Calculated properties

Formula & Symmetry & System & Theory & Remark & Specific surface energy [J m-2] \\
\hline
MgCdTe2 & Pmn21 & (110) surface, 11.9 Å film & MACE-MPA-0 (machine-learned potential) & - & 0.21 \\
Pd2Cu2Sn & C2/m & (110) surface, 10.1 Å film & mBEEF & doubtful: it includes the strain energy of another functional's geometry & 1.30 \\
VW$_{3}$ & Fm-3m, No. 225 & (1 1 0) facet, 8.8 Å film & mBEEF & doubtful: it includes the strain energy of another functional's geometry & 3.37 \\
In$_{8}$GaBi$_{2}$ & Immm, No. 71 & (0 0 1) facet, 8.1 Å film & vdW-DF3-opt1 & doubtful: it includes the strain energy of another functional's geometry & 0.56 \\
CaCoTeO$_{5}$ & C2/c, No. 15 & (0 1 0) facet, 9.2 Å film & DFT-PBEsol & - & 1.45 \\
Ti2WAl & Fm-3m & (110) surface, 11.1 Å film & DFT-r2SCAN & - & 2.37 \\
VCo$_{6}$Ge$_{6}$ & P6/mmm, No. 191 & (10-11) facet, 3.7 Å film & DFT-PBEsol & - & 1.73 \\
TiNiSi & P-62m, No. 189 & (10-10) facet, 15.7 Å film & DFT-HSE06 & doubtful: it includes the strain energy of another functional's geometry & 2.78 \\
CoNi$_{4}$ & I4/m, No. 87 & (1 1 0) facet, 11.6 Å film & TM & doubtful: it includes the strain energy of another functional's geometry & 3.17 \\
Sr$_{3}$Al$_{2}$Ge$_{2}$ & Immm, No. 71 & (0 1 0) facet, 9.6 Å film & r2SCAN+rVV10 & doubtful: it includes the strain energy of another functional's geometry & 0.98 \\
Al$_{5}$Se$_{8}$ & F-43m, No. 216 & (0 0 1) facet, 5.2 Å film & PET-OMat-S (machine-learned potential) & - & 0.04 \\
FeNi3P2 & C2/c & (110) surface, 13.5 Å film & HSE12s & doubtful: it includes the strain energy of another functional's geometry & 1.15 \\
IrInO$_{4}$ & I4$_{1}$md, No. 109 & (1 1 0) facet, 7.0 Å film & DFT-r2SCAN & - & 1.37 \\
Ni$_{2}$AuIn$_{2}$ & P4/mbm, No. 127 & (1 0 1) facet, 12.0 Å film & r2SCAN+rVV10 & doubtful: it includes the strain energy of another functional's geometry & 1.47 \\
MgZr2Mo & P4/mmm & (110) surface, 7.2 Å film & DFT-PBEsol & - & 1.75 \\
Cr$_{8}$Ru & I4/mmm, No. 139 & (1 1 0) facet, 18.1 Å film & DFT-PBEsol & - & 3.72 \\